Computed values

* hexagonal Sm2Co3Ge (space group P6_3/mmc): DFT-PBE volume 16.3 Å³ per atom